DFT results

According to r2SCAN-D4//ωB97X-D3(BJ), the ion-pair process e⁻ + GeH₂(OH₂) → [GeH₂]⁻ + [H₂O]⁺ + e⁻ (gas phase) (remark: not checked against measurements) has a minimum energy thermochemically required for the reaction at 0 K of 11.64 eV.
According to PBE0-D3(BJ)//ωB97X-D3(BJ), the gas-phase dissociative electron attachment e⁻ + SnH3(iPr) → SnH2(iPr)⁻ + H (remark: not checked against measurements) has a minimum energy thermochemically required for the reaction at 0 K of 1.36 eV.
According to r2SCAN-D4//ωB97X-D3(BJ), the gas-phase dissociative electron attachment e⁻ + GeH3Me → GeH3 + CH3⁻ (remark: not checked against measurements) has a minimum energy thermochemically required for the reaction at 0 K of 3.19 eV.
At the r2SCAN-D4//ωB97X-D3(BJ) level, the gas-phase dissociative ionization e⁻ + Ir(PMe3) → Ir + PMe3⁺ + 2 e⁻ (remark: not checked against measurements; includes a large, rough spin-orbit shift) shows a minimum energy thermochemically required for the reaction at 0 K of 10.46 eV.
According to CCSD(T)//ωB97X-D3(BJ), the reaction CH₂CHO(g) + e⁻ → CHCHO⁻(g) + H(g) (parent molecule: vinoxy radical) (remark: not checked against measurements) has a minimum energy thermochemically required for the reaction at 0 K of 2.92 eV.
At the ωB97M-V//ωB97X-D3(BJ) level, the fragmentation of an isolated GeCl₂(NH₃) molecule into GeCl₂⁻ and NH₃ upon electron attachment (remark: not checked against measurements) shows a minimum energy thermochemically required for the reaction at 0 K of -0.58 eV.
At the ωB97M-V//ωB97X-D3(BJ) level, the process AlH₂(NiPr₂)(g) + e⁻ → AlH(NiPr₂)(g) + H⁺(g) + 2e⁻ (remark: not checked against measurements) shows a minimum energy thermochemically required for the reaction at 0 K of 17.18 eV.
According to PBE0-D3(BJ)//ωB97X-D3(BJ), the gas-phase dissociative electron attachment e⁻ + TiF(NH2) → Ti(NH2) + F⁻ (remark: not checked against measurements) has a minimum energy thermochemically required for the reaction at 0 K of 3.11 eV.
According to CCSD(T)//ωB97X-D3(BJ), the loss of I⁻ from SiCl₃I on gas-phase electron attachment to leave neutral SiCl₃ (remark: not checked against measurements) has a minimum energy thermochemically required for the reaction at 0 K of 0.12 eV.
According to PBE0-D3(BJ)//ωB97X-D3(BJ), the gas-phase dissociative ionization e⁻ + ZrH2Cl → ZrH2⁺ + Cl + 2 e⁻ (remark: not checked against measurements; a structure keeps a stray imaginary mode) has a minimum energy thermochemically required for the reaction at 0 K of 12.28 eV.
According to PBE0-D3(BJ)//ωB97X-D3(BJ), the gas-phase dissociative electron attachment e⁻ + iPrOH → (CH3)2COH⁻ + H (parent molecule: isopropanol) (remark: not checked against measurements) has a minimum energy thermochemically required for the reaction at 0 K of 3.97 eV.
According to ωB97M-V//ωB97X-D3(BJ), the gas-phase dissociative ionization e⁻ + Zn(OH)(Me-amd) → Zn(Me-amd) + OH⁺ + 2 e⁻ (Me-amd: N,N'-dimethylacetamidinato) (remark: not checked against measurements) has a minimum energy thermochemically required for the reaction at 0 K of 17.24 eV.
According to r2SCAN-D4//ωB97X-D3(BJ), the gas-phase dissociative ionization e⁻ + Hf(MeCp) → Hf + MeCp⁺ + 2 e⁻ (remark: not checked against measurements; an atom's spin-orbit lowering may be too small; a ground state's spin is unsure) has a minimum energy thermochemically required for the reaction at 0 K of 12.04 eV.
According to B2GP-PLYP-D3(BJ)//ωB97X-D3(BJ), the gas-phase dissociative electron attachment e⁻ + ReO2Me → ReO2 + CH3⁻ (remark: not checked against measurements) has a minimum energy thermochemically required for the reaction at 0 K of 3.57 eV.
According to ωB97M-V//ωB97X-D3(BJ), the gas-phase ion-pair dissociation e⁻ + ReOCl → ReO⁺ + Cl⁻ + e⁻ (remark: not checked against measurements; a ground state's spin is unsure) has a minimum energy thermochemically required for the reaction at 0 K of 9.77 eV.
At the ωB97M-V//ωB97X-D3(BJ) level, the gas-phase dissociative electron attachment e⁻ + MoO2Cl(NEtMe) → MoOCl(NEtMe) + O⁻ (remark: not checked against measurements; a ground state's spin is unsure) shows a minimum energy thermochemically required for the reaction at 0 K of 4.79 eV.
According to r2SCAN-D4//ωB97X-D3(BJ), the loss of Br⁻ from CHBr₂ on gas-phase electron attachment to leave neutral CHBr (remark: not checked against measurements; a ground state's spin is unsure) has a minimum energy thermochemically required for the reaction at 0 K of -0.17 eV.
At the B2GP-PLYP-D3(BJ)//ωB97X-D3(BJ) level, the loss of Br⁻ from ReBr₃ on gas-phase electron attachment to leave neutral ReBr₂ (remark: not checked against measurements) shows a minimum energy thermochemically required for the reaction at 0 K of -0.38 eV.
At the B2GP-PLYP-D3(BJ)//ωB97X-D3(BJ) level, the gas-phase dissociative ionization e⁻ + ZnMe2(py) → ZnMe(py)⁺ + CH3 + 2 e⁻ (py: pyridine) (remark: not checked against measurements) shows a minimum energy thermochemically required for the reaction at 0 K of 7.60 eV.
According to B2GP-PLYP-D3(BJ)//ωB97X-D3(BJ), the gas-phase dissociative electron attachment e⁻ + Zr(CH2tBu)Cl3 → ZrCl3 + CH2tBu⁻ (remark: not checked against measurements) has a minimum energy thermochemically required for the reaction at 0 K of 2.93 eV.
At the r2SCAN-D4//ωB97X-D3(BJ) level, the gas-phase dissociative ionization e⁻ + CCl3Br → CCl2Br + Cl⁺ + 2 e⁻ shows a minimum energy thermochemically required for the reaction at 0 K of 15.74 eV.
At the r2SCAN-D4//ωB97X-D3(BJ) level, the gas-phase dissociative ionization e⁻ + Mo(C6H6)2 → Mo(C6H6) + C6H6⁺ + 2 e⁻ (remark: not checked against measurements) shows a minimum energy thermochemically required for the reaction at 0 K of 12.55 eV.
At the PBE0-D3(BJ)//ωB97X-D3(BJ) level, the gas-phase dissociative electron attachment e⁻ + Zr(NH2)(NMe2) → Zr(NH2)⁻ + NMe2 (remark: not checked against measurements; a ground state's spin is unsure) shows a minimum energy thermochemically required for the reaction at 0 K of 3.25 eV.
According to r2SCAN-D4//ωB97X-D3(BJ), the gas-phase dissociative ionization e⁻ + PhSH → C6H5S (SMILES [S]c1ccccc1) + H⁺ + 2 e⁻ (parent molecule: benzenethiol) (remark: not checked against measurements) has a minimum energy thermochemically required for the reaction at 0 K of 16.88 eV.